Calculated properties

According to PET-OMAD-S (machine-learned potential), a two-dimensional crystal of MoTe₂ (remark: without LO-TO splitting) has a highest optical phonon frequency at Γ of 293 cm-1.
According to rigid-ion Morse (force field), Co₇MgO₈ in P3m1, No. 156 (remark: not the ground state; without LO-TO splitting) has a highest optical phonon frequency at Γ of 656 cm-1.